With DFT-HSE06, we obtain for the hexagonal potassium bismuthide(0001) surface [#194] (16.3 Å film) a surface energy of 0.18 J/m2.
Calculations on a (001)-oriented surface of FeB (iron monoboride) [#62] (7.9 Å film) with DFT-r2SCAN (remark: doubtful: it includes the strain energy of another functional's geometry) yield a surface energy of 2.40 J/m2.